First-principles data

We ran rev-vdW-DF2 on solid Al2(C12H18N2O2)(Me)4 (C12H18N2O2 has SMILES CC([O-])=CC(C)=NCCN=C(C)C=C(C)[O-]) (molecular solid crystallizing in P-1, primitive cell containing 1 formula unit) (remark: this method missed its lab check on differences between like compounds; this functional's sublimation energies depend on the pseudopotentials) and found that its electronic sublimation energy (no vibrational corrections) is 163.1 kJ/mol, its heat of sublimation at 298 K is 158.0 kJ/mol, its negative of the intermolecular contribution to the lattice energy (−U_inter) is 166.8 kJ/mol and its monomer relaxation energy E(optimized) − E(crystal geometry) is -3.6 kJ/mol.

When solid Ru(cod)(acac)2 (molecular crystal, space group P21/c, 4 formula units per primitive cell) is calculated with r2SCAN-D4//rev-vdW-DF2 (remark: the same calculation in rev-vdW-DF2 missed its lab check on differences between like compounds), the electronic sublimation energy (no vibrational corrections) is 117.0 kJ/mol, the enthalpy of sublimation at 298 K, estimated as the static sublimation energy minus 2RT is 112.1 kJ/mol and the D4 vdW part of the vibrationless sublimation energy is 78.7 kJ/mol.